Computed values

SrCa7Mn5Ti3O23 in P1, #1
functional: r2SCAN+U
elastic tensor component C44: 88.6 GPa
elastic tensor component C55: 70.1 GPa
elastic tensor component C66: 113 GPa
elastic tensor component C14: -3.2 GPa
elastic tensor component C15: -0.7 GPa
elastic tensor component C16: -2.1 GPa

Fe2B in Fddd
functional: r2SCAN meta-GGA
elastic tensor component C44: 145 GPa
elastic tensor component C55: 126 GPa
elastic tensor component C66: 119 GPa

Zr6As2O in C2/m, #12
functional: r2SCAN meta-GGA
elastic tensor component C46: 6.6 GPa

IrPTe in P21/c, #14
functional: r2SCAN meta-GGA
elastic tensor component C46: -25.9 GPa

magnesium chromate in C2/m, #12
functional: r2SCAN meta-GGA
elastic tensor component C44: 21.8 GPa
elastic tensor component C55: 35.8 GPa
elastic tensor component C66: 69.8 GPa
elastic tensor component C15: -4.6 GPa
elastic tensor component C25: -0.4 GPa
elastic tensor component C35: -15.3 GPa

C4H8AgNO4S2 in P21/c, #14
functional: r2SCAN+rVV10
elastic tensor component C46: 0.8 GPa

α-calcium zinc phosphate
functional: r2SCAN meta-GGA
elastic tensor component C24: 0.9 GPa
elastic tensor component C25: -5.6 GPa
elastic tensor component C26: -9.5 GPa
elastic tensor component C34: -1.7 GPa
elastic tensor component C35: 0.5 GPa
elastic tensor component C36: -10.2 GPa

MgTaN2 in P4/mmm
functional: r2SCAN meta-GGA
elastic tensor component C11: 487 GPa
elastic tensor component C12: 181 GPa
elastic tensor component C13: 127 GPa
elastic tensor component C33: 659 GPa
elastic tensor component C44: 206 GPa
elastic tensor component C66: 205 GPa

zirconium in P63/mmc, #194
functional: r2SCAN meta-GGA
elastic tensor component C11: 122 GPa
elastic tensor component C12: 77.9 GPa
elastic tensor component C13: 61.8 GPa
elastic tensor component C33: 159 GPa
elastic tensor component C44: 27.0 GPa

C18H36La2O18S6 in P-1, #2
functional: r2SCAN+rVV10
elastic tensor component C45: -2.1 GPa
elastic tensor component C46: -1.0 GPa
elastic tensor component C56: -1.0 GPa

NbSeBr3 in P2/c
functional: r2SCAN+rVV10
elastic tensor component C44: 2.2 GPa
elastic tensor component C55: 9.3 GPa
elastic tensor component C66: 1.8 GPa
elastic tensor component C15: -2.0 GPa
elastic tensor component C25: 0.7 GPa
elastic tensor component C35: -7.5 GPa

Y2O2(O2) in C2/m, #12
functional: r2SCAN meta-GGA
elastic tensor component C11: 194 GPa
elastic tensor component C12: 157 GPa
elastic tensor component C13: 102 GPa
elastic tensor component C22: 236 GPa
elastic tensor component C23: 119 GPa
elastic tensor component C33: 220 GPa

lanthanum chromate(V) in P21/c, #14
functional: r2SCAN+U
elastic tensor component C46: -10.4 GPa

C16H12Cd3N2O16 in P-1, #2
functional: r2SCAN+rVV10
elastic tensor component C11: 51.6 GPa
elastic tensor component C12: 11.5 GPa
elastic tensor component C13: 16.9 GPa
elastic tensor component C22: 64.2 GPa
elastic tensor component C23: 34.2 GPa
elastic tensor component C33: 93.0 GPa

La3Zn2Si4 in C2/m, #12
functional: r2SCAN meta-GGA
elastic tensor component C44: 72.8 GPa
elastic tensor component C55: 56.8 GPa
elastic tensor component C66: 70.7 GPa
elastic tensor component C15: -18.5 GPa
elastic tensor component C25: 2.4 GPa
elastic tensor component C35: -12.1 GPa

VCoAs in Pnma, #62
functional: r2SCAN meta-GGA
elastic tensor component C44: 106 GPa
elastic tensor component C55: 114 GPa
elastic tensor component C66: 120 GPa